With DFT-PBEsol, we obtain for perovskite CaTiO3 (stress-free, space group Pnma, pseudocubic axes a ≤ b ≤ c) (remark: the same calculation in r2SCAN+rVV10 missed its lab check; the soft mode is very sensitive to the pseudopotentials; its symmetry isn't settled) a soft-mode frequency along the a axis of 55 cm^-1, a soft-mode wavenumber along b of 8 cm^-1, a c-axis soft-mode frequency of 8 cm^-1, a Δε_soft/ε_ion along a of 0.71, a relative contribution of the soft mode to the lattice dielectric constant along b of 0.98 and a c-axis soft-mode contribution normalized to the c-axis ionic dielectric constant of 0.98.

Calculations on perovskite SrTiO3 with 1 Ti replaced by Zr in a supercell of 4 formula units ((111) film at 0% biaxial strain, space group P1, pseudocubic axes a ≤ b ≤ c) with r²SCAN+rVV10 (remark: this method missed its lab check; for one orientation of the dopants; the cell is polar, so this may be a frozen ferroelectric's response; r2SCAN+rVV10 missed a lab check of how strain shifts anatase's soft mode; omits the quantum motion that keeps real SrTiO3 non-polar) yield a soft-mode frequency along the a axis of 94 cm^-1, a soft-mode wavenumber along b of 94 cm^-1, a c-axis soft-mode frequency of 55 cm^-1, a Δε_soft/ε_ion along a of 0.25, a relative contribution of the soft mode to the lattice dielectric constant along b of 0.39 and a c-axis soft-mode contribution normalized to the c-axis ionic dielectric constant of 0.11.

With DFT (LDA), we obtain for rutile-phase TiO2 containing 1 Ca and 2 Ta in place of Ti atoms per 8 formula units (lowest arrangement found, stress-free, space group Cm, the ideal rutile cell's axes a ≤ b) (remark: the same calculation in r2SCAN+rVV10 missed its lab check; the cell is polar, so this may be a frozen ferroelectric's response; undoped rutile TiO2 comes out much too soft) a soft-mode frequency along the a axis of 59 cm^-1, a soft-mode wavenumber along b of 59 cm^-1, a c-axis soft-mode frequency of 104 cm^-1, a Δε_soft/ε_ion along a of 0.24, a relative contribution of the soft mode to the lattice dielectric constant along b of 0.24 and a c-axis soft-mode contribution normalized to the c-axis ionic dielectric constant of 0.32.

With r²SCAN+rVV10, we obtain for rutile TiO2 with 2 Al_Ti and 1 V_O per 8-f.u. cell (lowest arrangement found, (100) film at 0% biaxial strain, space group Cm, the ideal rutile cell's axes) (remark: this method missed its lab check; r2SCAN+rVV10 missed a lab check of how strain shifts anatase's soft mode; undoped rutile TiO2 comes out much too soft) a soft-mode frequency along the a axis of 275 cm^-1, a soft-mode wavenumber along b of 275 cm^-1, a c-axis soft-mode frequency of 131 cm^-1, a Δε_soft/ε_ion along a of 0.15, a relative contribution of the soft mode to the lattice dielectric constant along b of 0.15 and a c-axis soft-mode contribution normalized to the c-axis ionic dielectric constant of 0.22.

Calculations on Ba2HfO4 in the Ruddlesden-Popper structure ((001) film at -2% biaxial strain, space group I4/mmm, the ideal Ruddlesden-Popper cell's axes a ≤ b) with DFT (LDA) (remark: the same calculation in r2SCAN+rVV10 missed its lab check; r2SCAN+rVV10 missed a lab check of how strain shifts anatase's soft mode) yield a soft-mode frequency along the a axis of 115 cm^-1, a soft-mode wavenumber along b of 115 cm^-1, a c-axis soft-mode frequency of 144 cm^-1, a Δε_soft/ε_ion along a of 0.37, a relative contribution of the soft mode to the lattice dielectric constant along b of 0.37 and a c-axis soft-mode contribution normalized to the c-axis ionic dielectric constant of 0.34.

Calculations on CdZrO3 with the perovskite structure (stress-free, space group R3c, pseudocubic axes a ≤ b ≤ c) with DFT (LDA) (remark: the same calculation in r2SCAN+rVV10 missed its lab check) yield a soft-mode frequency along the a axis of 191 cm^-1, a soft-mode wavenumber along b of 191 cm^-1, a c-axis soft-mode frequency of 190 cm^-1, a Δε_soft/ε_ion along a of 0.11, a relative contribution of the soft mode to the lattice dielectric constant along b of 0.11 and a c-axis soft-mode contribution normalized to the c-axis ionic dielectric constant of 0.19.

With r²SCAN+rVV10, we obtain for rutile TiO2 with 1 Ba for Ti and 2 Ta for Ti in 8 formula units (lowest arrangement found, stress-free, space group Cm, the ideal rutile cell's axes a ≤ b) (remark: this method missed its lab check; the rutile cell is probably only metastable; the rutile cell is partly reconstructed; undoped rutile TiO2 comes out much too soft) a soft-mode frequency along the a axis of 264 cm^-1, a soft-mode wavenumber along b of 264 cm^-1, a c-axis soft-mode frequency of 91 cm^-1, a Δε_soft/ε_ion along a of 0.14, a relative contribution of the soft mode to the lattice dielectric constant along b of 0.14 and a c-axis soft-mode contribution normalized to the c-axis ionic dielectric constant of 0.15.

With DFT-PBEsol, we obtain for a superlattice of alternating (001) layers of anatase TiO2 and HfO2 (1 and 1 cation planes in turn, stress-free, space group C2, the ideal anatase cell's axes a ≤ b) (remark: the same calculation in r2SCAN+rVV10 missed its lab check; the cell is polar, so this may be a frozen ferroelectric's response) a soft-mode frequency along the a axis of 101 cm^-1, a soft-mode wavenumber along b of 101 cm^-1, a c-axis soft-mode frequency of 101 cm^-1, a Δε_soft/ε_ion along a of 0.48, a relative contribution of the soft mode to the lattice dielectric constant along b of 0.48 and a c-axis soft-mode contribution normalized to the c-axis ionic dielectric constant of 0.39.

With DFT-PBEsol, we obtain for Ga-doped rutile TiO2 with 1 Ga replacing Ti and 1 interstitial H per 8 formula units (lowest arrangement found, stress-free, space group P1, the ideal rutile cell's axes a ≤ b) (remark: the same calculation in r2SCAN+rVV10 missed its lab check; the cell is polar, so this may be a frozen ferroelectric's response; undoped rutile TiO2 comes out much too soft) a soft-mode frequency along the a axis of 25 cm^-1, a soft-mode wavenumber along b of 25 cm^-1, a c-axis soft-mode frequency of 86 cm^-1, a Δε_soft/ε_ion along a of 0.73, a relative contribution of the soft mode to the lattice dielectric constant along b of 0.72 and a c-axis soft-mode contribution normalized to the c-axis ionic dielectric constant of 0.68.

With r²SCAN+rVV10, we obtain for anatase-phase TiO2 with 2 In substituted for Ti and 1 O atom removed in a cell of 12 formula units (lowest arrangement found, stress-free, space group P1, the ideal anatase cell's axes a ≤ b) (remark: this method missed its lab check) a soft-mode frequency along the a axis of 131 cm^-1, a soft-mode wavenumber along b of 84 cm^-1, a c-axis soft-mode frequency of 365 cm^-1, a Δε_soft/ε_ion along a of 0.14, a relative contribution of the soft mode to the lattice dielectric constant along b of 0.11 and a c-axis soft-mode contribution normalized to the c-axis ionic dielectric constant of 0.11.

Calculations on rutile TiO2 with 2 P for Ti and 2 N for O in 8 formula units (lowest arrangement found, stress-free, space group C2, the ideal rutile cell's axes a ≤ b) with DFT-PBEsol (remark: the same calculation in r2SCAN+rVV10 missed its lab check; the rutile cell is partly reconstructed; undoped rutile TiO2 comes out much too soft) yield a soft-mode frequency along the a axis of 320 cm^-1, a soft-mode wavenumber along b of 320 cm^-1, a c-axis soft-mode frequency of 122 cm^-1, a Δε_soft/ε_ion along a of 0.21, a relative contribution of the soft mode to the lattice dielectric constant along b of 0.21 and a c-axis soft-mode contribution normalized to the c-axis ionic dielectric constant of 0.21.

Calculations on anatase TiO2 with 1 Hf for Ti in 8 formula units ((001) film at 0% biaxial strain, space group P-42m, the ideal anatase cell's axes a ≤ b) with DFT-PBEsol (remark: the same calculation in r2SCAN+rVV10 missed its lab check; r2SCAN+rVV10 missed a lab check of how strain shifts anatase's soft mode) yield a soft-mode frequency along the a axis of 88 cm^-1, a soft-mode wavenumber along b of 88 cm^-1, a c-axis soft-mode frequency of 294 cm^-1, a Δε_soft/ε_ion along a of 0.36, a relative contribution of the soft mode to the lattice dielectric constant along b of 0.36 and a c-axis soft-mode contribution normalized to the c-axis ionic dielectric constant of 0.42.

Calculations on the 8-formula-unit anatase TiO2 supercell with 5 Sn substituted for Ti (one quasi-random cell, stress-free, space group P2, the ideal anatase cell's axes a ≤ b) with DFT (LDA) (remark: the same calculation in r2SCAN+rVV10 missed its lab check) yield a soft-mode frequency along the a axis of 258 cm^-1, a soft-mode wavenumber along b of 258 cm^-1, a c-axis soft-mode frequency of 315 cm^-1, a Δε_soft/ε_ion along a of 0.20, a relative contribution of the soft mode to the lattice dielectric constant along b of 0.20 and a c-axis soft-mode contribution normalized to the c-axis ionic dielectric constant of 0.16.

Calculations on anatase TiO2 with 4 Al for Ti and 4 Sb for Ti in 8 formula units (lowest arrangement found, stress-free, space group P2/c, the ideal anatase cell's axes a ≤ b) with DFT-PBEsol (remark: the same calculation in r2SCAN+rVV10 missed its lab check) yield a soft-mode frequency along the a axis of 303 cm^-1, a soft-mode wavenumber along b of 303 cm^-1, a c-axis soft-mode frequency of 237 cm^-1, a Δε_soft/ε_ion along a of 0.18, a relative contribution of the soft mode to the lattice dielectric constant along b of 0.18 and a c-axis soft-mode contribution normalized to the c-axis ionic dielectric constant of 0.11.

With DFT-PBEsol, we obtain for rutile TiO2–ZrO2 with (001) superlattice ordering (7 and 1 cation planes in turn, stress-free, space group Pmna, the ideal rutile cell's axes a ≤ b) (remark: the same calculation in r2SCAN+rVV10 missed its lab check; undoped rutile TiO2 comes out much too soft) a soft-mode frequency along the a axis of 46 cm^-1, a soft-mode wavenumber along b of 46 cm^-1, a c-axis soft-mode frequency of 65 cm^-1, a Δε_soft/ε_ion along a of 0.25, a relative contribution of the soft mode to the lattice dielectric constant along b of 0.25 and a c-axis soft-mode contribution normalized to the c-axis ionic dielectric constant of 0.69.

With DFT (LDA), we obtain for SrHfO3 with the perovskite structure ((110) film at -2% biaxial strain, space group Pnma, pseudocubic axes a ≤ b) (remark: the same calculation in r2SCAN+rVV10 missed its lab check; r2SCAN+rVV10 missed a lab check of how strain shifts anatase's soft mode) a soft-mode frequency along the a axis of 175 cm^-1, a soft-mode wavenumber along b of 175 cm^-1, a c-axis soft-mode frequency of 145 cm^-1, a Δε_soft/ε_ion along a of 0.18, a relative contribution of the soft mode to the lattice dielectric constant along b of 0.18 and a c-axis soft-mode contribution normalized to the c-axis ionic dielectric constant of 0.16.